DFT results

Task: estimate the r2SCAN+D3(BJ) result for gray As in R3̄m (under uniaxial strain of -3% in the [112̄0] direction, other dimensions fixed).
Answer: DOS near EF (about ±0.2 eV) 0.102 states/eV per atom, energy difference ΔE with respect to the unstrained lattice 9.512 meV/atom and axial stress under uniaxial loading (tensile positive) -4.774 GPa

Task: estimate the r2SCAN+D3(BJ)-ATM result for V5Mg in Cmmm (on the lattice of V5Al).
Answer: DOS near EF (about ±0.2 eV) 1.008 states/eV per atom

Task: estimate the HSE06 hybrid DFT result for tetragonal Mn₄CP in I422 (remark: doubtful: it relaxed to a cell whose proportions differ from the given one's by over 8%).
Answer: DOS near EF (about ±0.2 eV) 0.324 states/eV per atom, spin polarization ratio near the Fermi energy -21.26 % and largest local magnetic moment (spin contribution) 3.705 μ_B

Q: What does TM give for AlB2-type CaSi₂?
A: The DOS near EF (about ±0.2 eV) is 0.494 states/eV per atom and the mean Fermi velocity ⟨vF⟩ is 6.932 10⁵ m/s.

Task: estimate the HSE06 hybrid DFT result for NbPd2P2 in P-3m1.
Answer: DOS near EF (about ±0.2 eV) 0.408 states/eV per atom

Q: What does HISS give for Sc4CB in P2/m?
A: The DOS near EF (about ±0.2 eV) is 0.569 states/eV per atom.

Q: What does DFT-LDA give for tetragonal WNi₂Cu in P4/mmm?
A: The DOS near EF (about ±0.2 eV) is 0.546 states/eV per atom and the mean Fermi velocity ⟨vF⟩ is 4.230 10⁵ m/s.

Task: estimate the DFT (PBEsol) result for W4Ag in I4/mmm.
Answer: DOS near EF (about ±0.2 eV) 0.883 states/eV per atom, GH 82.72 GPa, Young's modulus E in the Hill approximation 223.6 GPa, C11 331.2 GPa, C12 237.6 GPa and C13 211.5 GPa

Task: estimate the PBEsol+SOC result for rhombohedral Sn₂Si₂Ge in R3m.
Answer: DOS near EF (about ±0.2 eV) 0.048 states/eV per atom

Q: What does MS2 give for orthorhombic Sn₂Pb₂CGe₃ in Pmm2?
A: The DOS near EF (about ±0.2 eV) is 0.184 states/eV per atom.

Task: estimate the vdW-DF3-opt1 result for trigonal Ta₂Ti₂CN in P3̄m1.
Answer: DOS near EF (about ±0.2 eV) 0.702 states/eV per atom

Task: estimate the AM05 result for rhombohedral La₂FeZnO₆ in R3̄ (10 GPa).
Answer: DOS near EF (about ±0.2 eV) 0.559 states/eV per atom, spin polarization ratio near the Fermi energy -100 % and largest local magnetic moment (spin contribution) 1.677 μ_B

Q: What does TPSS give for orthorhombic Ti₂Cr in Cmcm (-1.2% uniaxial deformation along [010])?
A: The DOS near EF (about ±0.2 eV) is 1.345 states/eV per atom.

Task: estimate the r2SCAN meta-GGA result for hcp Ru in P63/mmc (-1.5% uniaxial strain along [11-20]).
Answer: DOS near EF (about ±0.2 eV) 0.769 states/eV per atom, mean Fermi velocity ⟨vF⟩ 6.829 10⁵ m/s and axial stress under uniaxial loading (tensile positive) -8.514 GPa

Task: estimate the MS2 result for tetragonal VGe₂ in I4/mmm.
Answer: DOS near EF (about ±0.2 eV) 0.414 states/eV per atom and mean Fermi velocity ⟨vF⟩ 5.063 10⁵ m/s

Task: estimate the r2SCAN+rVV10 result for Hf2InC in R3m.
Answer: DOS near EF (about ±0.2 eV) 0.218 states/eV per atom and mean Fermi velocity ⟨vF⟩ 6.748 10⁵ m/s